Y₃O₂ (space group No. 166) was studied in r2SCAN+rVV10, where its ΔE_f equals -2.49 eV/atom.

Within MS-B86bl, BaAg2SnSe3Te (space group P1) (-3% biaxial strain in the (001) plane) is found to have a volume of 30.2 Å³/atom.

Rh₂Ta (space group No. 71) was studied in DFT-PBEsol, where its bulk modulus B_0 equals 266 GPa.

Mg₆FeGe₂ (space group No. 189) was studied in DFT (LDA), where its net magnetization equals 0.16 Bohr magnetons per atom.

Within PET-OMAD-S (machine-learned potential), NbMo (space group Imm2) is found to have a ΔE_f of -0.08 eV/atom.

V₂CTe (space group No. 194) was studied in HSE12s (remark: without LO-TO splitting), where its highest Γ-point phonon frequency equals 620 cm⁻¹.

MoTiZr₂N₄ (space group No. 10) (+3% biaxial strain in the (100) plane, other dimensions held) was studied in DFT-PBEsol, where its density of states within about 0.2 eV of the Fermi energy equals 0.362 states/eV per atom, its strain energy equals 35.93 meV per atom and its average in-plane stress (tensile positive) equals 17.26 GPa.

Within HSE06+D3, BiZnPTe (space group R-3m) (-1% biaxial strain in the (0001) plane) is found to have a volume of 25.4 Å³/atom.

Within DFT-HSE06, AuRbC₂ (space group No. 123) is found to have a computed E_gap of 3.11 eV.

Within SevenNet-l3i5 (machine-learned potential), PdCo₂Nb₃Si₃ (space group No. 156) is found to have a volume of 16.0 Å³/atom.

Sn₂C₉Si₅ (space group No. 160) was studied in DFT-r2SCAN, where its D_calc equals 4.413 g cm⁻³, its nearest-neighbor distance averaged over all atoms equals 1.807 Å, its lattice parameter along the a axis equals 3.063 Å, its lattice constant c equals 67.49 Å and its ⟨d_NN⟩ (C site, 4-fold coordination) equals 1.872 Å.

CS2 (space group P42/mnm) (at 3 GPa) was studied in HSE06+D3, where its min. optical phonon freq. at Γ (imag. as negative) equals 73.53 cm⁻¹.

Zn₂KCsP₂ (space group No. 164) was studied in DFT-HSE06, where its computed min. direct gap equals 1.515 eV and its hole effective mass m_h* harmonically averaged over directions equals 0.234 mₑ.

ZnCdSe₂ (space group No. 156) was studied in Stillinger-Weber (force field), where its min. optical phonon freq. at Γ (imag. as negative) equals 73.71 cm⁻¹.

In₆Sr₂Si (space group No. 164) was studied in DFT (LDA), where its density of states within about 0.2 eV of the Fermi energy equals 0.418 states/eV per atom.

Ga₂AgNaTe₄ (space group No. 121) was studied in mBJ, where its computed E_gap equals 0.92 eV.

AlCd₂AgTe₄ (space group No. 121) was studied in DFT-HSE06, where its volume equals 33.0 Å³/atom.

Within PET-OMAD-S+D3(BJ) (machine-learned potential), bismuthinite (Bi2S3) (space group Pnma) (+3% biaxial strain in the (100) plane) is found to have a strain energy of 11.81 meV per atom and an average in-plane stress (tensile positive) of 2.616 GPa.

InCoSrO₆ (space group No. 163) was studied in DFT-PBEsol (remark: doubtful: two programs disagree under PBEsol), where its density of states within about 0.4 eV of the Fermi energy equals 0.652 states/eV per atom, its spin polarization near the Fermi level equals -93.73 % and its largest local magnetic moment (spin contribution) equals 1.304 μ_B.

Within rev-vdW-DF2, MnSe (space group No. 164) (remark: not the ground state) is found to have an elastic modulus C12 of 41.23 GPa, an elastic modulus C13 of 14.06 GPa, an elastic modulus C33 of 40.82 GPa, an elastic modulus C44 of 4.03 GPa, a largest local magnetic moment (spin contribution) of 2.321 μ_B and a ν_VRH of 0.367.

Within HSEsol, CrRbSe₂ (space group No. 166) (spins up-up-down-down) is found to have a net magnetization of 0.00 Bohr magnetons per atom.

CoNiScGe (space group No. 216) (at 15 GPa) was studied in DFT-PBEsol, where its volume equals 11.9 Å³/atom.

Zn₂SnPb₂Se₅ (space group No. 107) was studied in PET-OMat-S (machine-learned potential), where its volume equals 26.4 Å³/atom.

Within DFT-PBEsol, SnIrCoMg (space group No. 216) is found to have a net magnetization of 0.08 Bohr magnetons per atom.